Simulation summary

| Crystal | Space group | System | Theory | Result |
|---|---|---|---|---|
| CuFeV2O7 | C2 | +2.4% biaxial strain in the (010) plane | GGA-PBEsol | D(E) averaged from about 0.4 eV below to about 0.4 eV above E_F 0.453 states/eV per atom; spin polarisation of the electronic states near the Fermi level -58.44 %; max. atomic spin moment m_s 3.795 μB; strain energy 5.023 meV atom⁻¹; mean in-plane stress σ_∥ (positive = tensile) 3.132 GPa |
| AlTa₃C₂ MAX phase | - | (10-10) plane strained biaxially by -1.5% | GGA-PBEsol | D(E) averaged from about 0.4 eV below to about 0.4 eV above E_F 0.197 states/eV per atom; strain energy 9.541 meV atom⁻¹; mean in-plane stress σ_∥ (positive = tensile) -7.770 GPa |
| ReMoNb₂S₈ | Pmm2, #25 | - | TPSS | D(E) averaged from about 0.4 eV below to about 0.4 eV above E_F 0.242 states/eV per atom |
| Hf3Ta2S2Se8 | Cm | +1% biaxial strain in the (010) plane | PBE+D3(BJ) | D(E) averaged from about 0.4 eV below to about 0.4 eV above E_F 0.316 states/eV per atom; strain energy 1.215 meV atom⁻¹; mean in-plane stress σ_∥ (positive = tensile) 0.911 GPa |
| Ge₂SbInTe₅ | P3m1, #156 | P3m1 ordered phase, 40% dissimilar pairs | r²SCAN | D(E) averaged from about 0.4 eV below to about 0.4 eV above E_F 0.229 states/eV per atom |
| VW3Ge2Si6 | Cm | -2% biaxial strain in the (100) plane | GGA-PBE | D(E) averaged from about 0.4 eV below to about 0.4 eV above E_F 0.256 states/eV per atom |
| TlNi₃Te₃ | P6₃/m, #176 | - | TPSS | D(E) averaged from about 0.4 eV below to about 0.4 eV above E_F 0.809 states/eV per atom |
| Zn₇SeTe₆ | R-3m, #166 | - | DFT-LDA | D(E) averaged from about 0.4 eV below to about 0.4 eV above E_F 0.397 states/eV per atom |
| Ni₂Co₃Si₁₀ | C2/m, #12 | sheared by +4.5% between the [100] and [010] axes | DFT-LDA | D(E) averaged from about 0.4 eV below to about 0.4 eV above E_F 0.205 states/eV per atom; strain energy 4.401 meV atom⁻¹; shear stress 2.654 GPa |
| VO2 | I4/mmm | +0.5% biaxial strain in the (100) plane | r²SCAN | D(E) averaged from about 0.4 eV below to about 0.4 eV above E_F 0.317 states/eV per atom; spin polarisation of the electronic states near the Fermi level 97.75 %; max. atomic spin moment m_s 1.049 μB; strain energy 0.107 meV atom⁻¹; mean in-plane stress σ_∥ (positive = tensile) 0.131 GPa |
| Zr3Mn8Si | P3m1 | +1.2% uniaxial strain along [0001] | GGA-PBE | D(E) averaged from about 0.4 eV below to about 0.4 eV above E_F 1.175 states/eV per atom; spin polarisation of the electronic states near the Fermi level 2.18 %; max. atomic spin moment m_s 1.055 μB |
| MoW₂TaSe₈ | Pmm2, #25 | (010) plane strained biaxially by +1% | GFN1-xTB (tight binding) | D(E) averaged from about 0.4 eV below to about 0.4 eV above E_F 0.287 states/eV per atom; strain energy 2.148 meV atom⁻¹; mean in-plane stress σ_∥ (positive = tensile) 1.796 GPa |